Calculated properties

r2SCAN meta-GGA predicts that TaTi6Zn5 (Immm, no. 71) has a main component Vzz of the EFG tensor at Ta of 2.20 ×10²¹ V/m², an asymmetry parameter η of the Ta EFG tensor of 0.80, a magnitude of e²qQ/h at the Ta site of 169 MHz and a highest zero-field quadrupole resonance frequency of the Ta nuclei of 33.6 MHz.
r2SCAN meta-GGA predicts that IrRhSc2 (Fm-3m, no. 225) has an ε2 at 0.5 eV excluding the intraband (Drude) term of 110, an ε2 at 0.75 eV excluding the intraband (Drude) term of 97, an ε2 at 1 eV excluding the intraband (Drude) term of 48, an ε2 at 1.25 eV excluding the intraband (Drude) term of 30, an ε2 at 1.5 eV excluding the intraband (Drude) term of 21 and an ε2 at 2 eV excluding the intraband (Drude) term of 9.4.
r2SCAN+rVV10 gives Au6Rb3Se5Tl (P31m, no. 157) a minimum gold–selenium bond distance d_min of 2.43 Å, a minimum thallium–selenium bond distance d_min of 3.13 Å and a minimum rubidium–selenium bond distance d_min of 3.38 Å.
r2SCAN meta-GGA gives GaGeLa2 (P21/m, no. 11) a worst-axis ρ0λ of 194 ×10⁻¹⁶ Ω m².
r2SCAN+U gives CuMgMn3O8 (C2/m, no. 12) a ΔE_hull of 56 meV atom⁻¹ and a calculated density of 4.42 g cm⁻³.
r2SCAN+U gives Pb2Pu2O7 (Cm) a ⟨q_Bader⟩(Pb) of 1.47 e, a ⟨q_Bader⟩(Pu) of 2.60 e and a ⟨q_Bader⟩(O) of -1.17 e.
r2SCAN with spin–orbit coupling predicts that C14H15NO2S2 (P21, no. 4) has a r2SCAN band gap with spin-orbit coupling of 3.62 eV.
r2SCAN meta-GGA predicts that Al2H5Mn (I4mm, no. 107) has an effective hole mass parallel to the ab plane of 1.5 mₑ and a hole effective mass along the c axis of 0.43 mₑ.